DFT results

Ba₃Ga₃N₅ (C2/c, No. 15), (101) slab by DFT-r2SCAN → surface energy 0.81 J/m²
WRe₃ (P6₃/mmc, No. 194) by DFT-r2SCAN → shear modulus 99.9 GPa, Young's modulus 275 GPa
PbSb₄Te₇ (P-3m1, No. 164) by rev-vdW-DF2 → calculated band gap 0.07 eV
CF4 (I-43m), element: C, hole: whole by r2SCAN, with a whole hole → first inflection of the C K edge with a whole hole 296.6 eV, first peak of the C K edge with a whole hole 296.9 eV, cross-section at the first peak of the C K edge with a whole hole 40.773 Mb, tallest peak of the C K edge with a whole hole 296.9 eV